Within r2SCAN shifted to the HSE06 gap, Sn4BiAc3O14 (R-3m) is found to have a refractive index for 589 nm light polarised normal to the c axis of 2.10 and a refractive index at 589 nm for light polarized along c of 2.07.
Pd3RhSi4 (Pm) was studied in r²SCAN, where its elastic constant C44 equals 102 GPa, its elastic constant C55 equals 107 GPa, its elastic constant C66 equals 87.3 GPa, its elastic constant C15 equals 1.2 GPa, its elastic constant C25 equals 1.3 GPa and its elastic constant C35 equals 0.9 GPa.
SrGaO4B (Pbam) was studied in r²SCAN, where its m*_DOS (electrons) equals 0.50 m₀, its conduction-band effective DOS at 300 K equals 8.9e+18 cm⁻³, its energy separation between the two lowest conduction bands equals 0.48 eV, its mh* equals 4.9 m₀, its mh* (DOS) equals 4.4 m₀ and its NV (300 K) equals 2.3e+20 cm⁻³.
CoEuOSe (P63mc) was studied in r²SCAN, where its unscreened intraband plasma energy equals 0.52 eV, its lowest volume plasmon energy Ep equals 13.56 eV, its solar absorptance of an opaque sample equals 78 %, its visible light transmittance of a 10 nm film equals 80 %, its spectral width of the indefinite-permittivity range equals 0.00 eV and its mean imaginary part of the interband dielectric function from 800 to 2500 nm equals 8.3.
Cr2AlTlO8 (C2/m) was studied in HSE06, where its theoretical Eg equals 3.51 eV.
Within r²SCAN, FeRu2Si (P4/mmm) is found to have an average QTAIM atomic volume of Ru of 15.6 Å3, an average QTAIM atomic volume of Fe of 10.1 Å3 and an average QTAIM atomic volume of Si of 9.6 Å3.
BaCaLa2Ir (P4/mmm) was studied in r²SCAN, where its volume-normalized absorption cross section of a small nanosphere in water (400–700 nm) equals 25 μm²/μm³ and its volume-normalized absorption cross section of a small nanosphere in water (700–1350 nm) equals 7.2 μm²/μm³.
Within r2SCAN shifted to the HSE06 gap, IrGdH6 (R-3m) is found to have a n∞ of 2.52, an electronic contribution to the dielectric constant of 6.35, a refractive index n (λ = 589 nm) of 2.65, a long-wavelength birefringence of 0.054, a Δn at 589 nm of 0.066 and an Abbe number (νd) of 16.
Within r²SCAN, AuFeLa2C (P4/mmm) is found to have a La 5d PDOS per atom integrated over occupied states of 2.1, a La 5d-band center vs. EF (occupied states) of -2.38 eV, a La 4f PDOS per atom integrated over occupied states of 0.2, a La 4f-band center vs. EF (occupied states) of -2.05 eV, a Fe 3d PDOS per atom integrated over occupied states of 6.6 and a Fe 3d-band center vs. EF (occupied states) of -2.31 eV.
CuTiGeAs (P4/nmm) was studied in r²SCAN, where its size of the Cu NMR quadrupolar coupling CQ equals 10.6 MHz, its highest pure quadrupole resonance frequency of copper equals 5.29 MHz, its principal EFG component Vzz at the Ge site equals -10.8 ×10²¹ V/m², its η of the EFG at Ge equals 0.00, its size of the Ge NMR quadrupolar coupling CQ equals 51.4 MHz and its highest pure quadrupole resonance frequency of germanium equals 8.57 MHz.
C16H10N2O3 (P-1) was studied in r2SCAN+rVV10, where its C 2p PDOS per atom integrated over occupied states equals 2.7, its occupied C 2p band centre relative to the VBM equals -4.94 eV, its H 1s PDOS per atom integrated over occupied states equals 0.7, its occupied H 1s band centre relative to the VBM equals -5.69 eV, its O 2p PDOS per atom integrated over occupied states equals 4.5 and its occupied O 2p band centre relative to the VBM equals -3.58 eV.
CsNaC2 (Pbcm) was studied in r²SCAN, where its conduction-band effective mass along c equals 0.55 m₀, its me* along b equals 0.59 m₀ and its effective electron mass in the a direction equals 36 m₀.